Compound; Symmetry; Case; Functional; Remark; Result
CrPdAu2; No. 123; neutral Pd antisite on the Au site (PdAu), pure-element reservoirs, 32-atom supercell; SevenNet-l3i5 (machine-learned potential); -; formation energy -0.1 eV
MoWO6; No. 1; -; N12; doubtful; "hole conductivity effective mass (directional harmonic mean) 1.842 m_e; GH 40.39 GPa; E_VRH 110.2 GPa; highest Γ-point phonon frequency of the simulation cell 1045 cm^-1; excess enthalpy over a mechanical mixture of Cc MoO3 and Cc WO3 7.892 meV atom⁻¹; polycrystalline Poisson's ratio ν (Hill average) 0.365"
In7GaP7Sb; No. 8; neutral P interstitial (P_i), pure-element reservoirs, 32-atom supercell; r²SCAN; -; formation energy 2.5 eV
4H-NbSe2; P-6m2; Zr substituting for Nb (site 3 of 3), 1 in 12; r²SCAN; doubtful: it includes the strain energy of another functional's geometry; substitutional energy -0.9 eV
Si2CSn; P2/m; -; r²SCAN; -; "density 4.183 g/cm³; mean nearest-neighbour distance 2.004 Å; unit cell dimension a 6.306 Å; length of lattice vector b 3.748 Å; lattice constant c 6.577 Å; β angle of the conventional unit cell 107.3 deg"
(110) RuPdAs surface; No. 216; d_slab = 12.1 Å; GAM; -; work function 4.5 eV
Ga8SiGe3O4; No. 5; -; r²SCAN; -; atomic volume 17 Å³/atom
MnTi2O4; No. 141; neutral missing Ti atom (VTi), pure-element reservoirs, 28-atom supercell; r²SCAN; doubtful: it includes the strain energy of another functional's geometry; formation energy 1.2 eV
ScFe6Ge4; R-3m; -; PBEsol+DMFT; not the ground state; "maximum PM-phase persistent d-shell moment 1.559 Bohr magnetons; maximum short-time (τ = 0) d-shell moment 2.223 Bohr magnetons; mass enhancement m*/m 3.692"
K3Cl2I; P-3m1; (11-20) surface, 11.4 Å film; N12-SX; -; ionization energy 5.7 eV
Ba2HgO3; No. 15; -; vdW-DF2; doubtful: it includes the strain energy of another functional's geometry; formation energy per atom -2.0 eV per atom
Y3RhGa3Sn2; -; film, in (10-10) orientation,, ca. 12 Å thick, in the ordered crystal's own setting; optB86b-vdW; -; work function 3.6 eV